[r²SCAN] Ni7Cu5 [Pmm2, no. 25]: volume per atom = 10.9 Å³ per atom
[optPBE-vdW] BaCuGe3, (100) thin film, about 9 Å thick (on the ordered crystal's own axes): workfunction = 3.75 eV
[GFN1-xTB (tight binding)] Ge8Si5C3 [Cm, no. 8], neutral silicon-site vacancy (site 5 of 5), 48-atom cell: electronic density of states near the Fermi level (within about 0.4 eV) = 0.225 states/eV per atom
[SevenNet-l3i5 (machine-learned potential)] MgCd2SSe2 [Immm, no. 71], neutral cadmium-site vacancy, 30-atom cell, from the pure elements: defect formation enthalpy ΔH_f = 1.90 eV
[PBEsol] Nb3MoRu2 [P4/mmm], (110) surface, 6.7 Å film (remark: doubtful): electronic density of states near the Fermi level (within about 0.2 eV) = 0.978 states/eV per atom
[r²SCAN] V4MoCr3 [Pmmm, no. 47], neutral antisite chromium on the molybdenum sublattice, 32-atom cell: average displacement of first-nearest-neighbor atoms away from the defect site = -0.030 Å, largest host-atom relaxation distance = 0.040 Å
[r²SCAN] YAlGeO5 [Pbam, no. 55], antimony atom occupying a germanium lattice site, 1 in 4: total spin magnetic moment of the cell = 1 μ_B, maximum atom-resolved spin moment = 0.136 μ_B
[mBEEF] X1-LSO, sodium atom occupying a lutetium lattice site (site 2 of 2), 1 in 8 (remark: doubtful: it includes the strain energy of another functional's geometry): energy of substitution = 9.10 eV
[HSE06] Cd3ZnS3Se [Cm, no. 8], gallium atom occupying a zinc lattice site, 1 in 4: calculated largest spacing between adjacent energy levels near the Fermi level = 1.514 eV, calculated HOMO-LUMO gap = 0.000 eV
[LDA] monoclinic lanthanum niobate, yttrium atom occupying a lanthanum lattice site, 1 in 4 (remark: doubtful: it includes the strain energy of another functional's geometry): energy of substitution = -0.20 eV
[LDA] La4CoPd [P2/m, no. 10]: electronic density of states near the Fermi level (within about 0.4 eV) = 1.097 states/eV per atom
[r²SCAN] La5Rh2Bi [Fmmm, no. 69], antimony atom occupying a bismuth lattice site, 1 in 4: cell parameter along the c axis = 14.02 Å, average distance from the dopant site to its 10 nearest neighbors = 3.470 Å, ΔV_atom/V_atom = -0.549 %
[TASK] Ba2SiS4 [P21/m], neutral Ba vacancy (8-fold site), 28-atom cell (remark: doubtful: the moment doesn't fit the electron count, so bands are partly filled on this k-mesh): total spin magnetic moment of the cell = 1.339 μ_B, maximum atom-resolved spin moment = 0.200 μ_B
[r²SCAN+rVV10] CaNi2Cu4 [I4/mmm, no. 139], (1 0 1) face, 11.3 Å film: electronic density of states near the Fermi level (within about 0.2 eV) = 0.504 states/eV per atom
[r²SCAN] Zr2IrP [P-1, no. 2], titanium atom occupying a zirconium lattice site (next to 3 Ir and 4 P), 1 in 16: electronic density of states near the Fermi level (within about 0.4 eV) = 0.634 states/eV per atom
[BLYP] Pt2Al [Pnma, no. 62], palladium atom occupying a platinum lattice site (site 2 of 2), 12.5% Pd: electronic density of states near the Fermi level (within about 0.4 eV) = 0.351 states/eV per atom